Calculated properties

* barium manganese molybdenum oxide (Ba3Mn2MoO9) (space group P-3m1, #164): r2SCAN+U resistivity times mean free path along worst axis 457 ×10⁻¹⁶ Ω m², spin polarisation of current 100 %
* yttrium palladium germanide (YPd4Ge12) (space group Im-3, #204): r2SCAN meta-GGA interband ε2 (3 eV) 18, interband ε2 (5 eV) 6.6
* KCoTiS3 (space group P21/m): r2SCAN meta-GGA distance to the next valence band of its spin 0.20 eV
* intermetallic NiIr3 (space group P-6m2, #187): r2SCAN meta-GGA mean Bader charge (Ni) 0.30 e, mean Bader charge (Ir) -0.10 e
* calcium iron ruthenium germanide (CaFeRuGe2) (space group I-4m2, #119): r2SCAN meta-GGA (remark: metallic, and in good metals electrons carry most of the heat) bulk over shear modulus 1.90, longitudinal sound speed 5.26 km/s, transverse sound speed 2.92 km/s, mean sound speed 3.26 km/s, Debye temperature 374 K, minimum lattice thermal conductivity 0.92 W/(m K)
* zinc molybdenum oxide (ZnMoO4) (space group P2_1/c, #14): r2SCAN meta-GGA hole mass (along b) 2.0 m_e, hole mass (at 9° from c) 2.0 m_e, hole mass (at 9° from the normal to the bc plane) 6.4 m_e
* strontium nickel germanide (SrNiGe2) (space group Cmcm, #63): r2SCAN meta-GGA volume 19.7 Å³/atom
* intermetallic SrAu3Al2 (space group Pnma, #62): r2SCAN meta-GGA quadrupole coupling size (Al) 3.91 MHz, highest NQR line (Al) 1.07 MHz
* cerium ruthenium silicide (CeRuSi3) (space group I4mm, #107): r2SCAN meta-GGA nearest neighbours (Ru–Si) 2.34 Å, nearest neighbours (Ce–Si) 3.06 Å
* Hf4Co3Rh (space group R-3m): r2SCAN meta-GGA nearest neighbours (Hf–Co) 2.72 Å, nearest neighbours (Hf–Rh) 2.78 Å
* intermetallic TiFeCo2 (space group P4/mmm, #123): r2SCAN meta-GGA unscreened plasma energy of free electrons 4.16 eV, least unscreened plasma energy over polarisations 3.88 eV, lowest plasmon 15.97 eV, sunlight absorbed by an opaque piece 45 %, daylight through a 10 nm film 15 %, width of hyperbolic range 0.00 eV
* intermetallic LaPt2ZnGa2 (space group P-3m1, #164): r2SCAN meta-GGA mean Bader charge (La) 1.68 e, mean Bader charge (Pt) -1.43 e, mean Bader charge (Zn) 0.45 e, mean Bader charge (Ga) 0.36 e
* samarium tungsten oxide (Sm6WO12) (space group R-3, #148): r2SCAN meta-GGA distance to the next valence band 0.00 eV
* CuMnSbS4 (space group Imma): r2SCAN meta-GGA states at the Fermi level 0.37 per eV per atom
* C12H11Br2NO2 (space group P-1, #2): r2SCAN+rVV10 bulk modulus 14 GPa
* intermetallic Y4FeAu (space group C2/c, #15): r2SCAN meta-GGA electrons per atom (filled shells, Y 4d) 2.1, band centre from the Fermi level (filled shells, Y 4d) -1.44 eV, electrons per atom (filled shells, Fe 3d) 6.8, band centre from the Fermi level (filled shells, Fe 3d) -2.20 eV, electrons per atom (filled shells, Au 5d) 9.5, band centre from the Fermi level (filled shells, Au 5d) -5.12 eV
* copper iron vanadium oxide (CuFeV2O7) (space group C2, #5): r2SCAN+U electron density of states mass 9.4 m_e, effective density of conduction states at 300 K 7.2e+20 per cm³, distance to the next conduction band of its spin 0.01 eV, hole mass 19 m_e, hole density of states mass 14 m_e, effective density of valence states at 300 K 1.4e+21 per cm³
* intermetallic K6InSn2 (space group R-3m, #166): r2SCAN meta-GGA interband ε2 (3 eV) 8.3, interband ε2 (5 eV) 2.1
* Zr3Fe4Ge2Si2 (space group Immm, #71): r2SCAN meta-GGA states at the Fermi level per eV per atom of its element (Zr 4d) 0.53, states at the Fermi level per eV per atom of its element (Fe 3d) 0.79, states at the Fermi level per eV per atom of its element (Ge 4s) 0.008, states at the Fermi level per eV per atom of its element (Ge 4p) 0.12, states at the Fermi level per eV per atom of its element (Si 3p) 0.13
* Ag2Hg2Te3O12 (space group P21/c): r2SCAN meta-GGA electrons per atom (filled shells, Ag 4d) 9.9, band centre from the valence band top (filled shells, Ag 4d) -1.19 eV, electrons per atom (filled shells, Hg 5d) 9.8, band centre from the valence band top (filled shells, Hg 5d) -5.72 eV, electrons per atom (filled shells, Te 5s) 0.7, band centre from the valence band top (filled shells, Te 5s) -10.83 eV
* BaBON (space group P2_1/c, #14): HSE06 hybrid DFT calculated least direct gap 4.07 eV, calculated band gap with spin-orbit coupling 4.07 eV
* intermetallic Fe2PtCu (space group Cmmm, #65): r2SCAN meta-GGA magnetisation 1.44 T, spin polarisation at Fermi level -46 %
* intermetallic MgNiRh2 (space group I-4m2, #119): r2SCAN meta-GGA mean Bader basin volume (Mg) 4.8 Å³, mean Bader basin volume (Ni) 13.1 Å³, mean Bader basin volume (Rh) 17.8 Å³
* FrTl2IF2 (space group P2_1/m, #11): r2SCAN+rVV10 nearest neighbours (Tl–F) 2.41 Å, nearest neighbours (Fr–F) 2.98 Å, nearest neighbours (Tl–I) 3.38 Å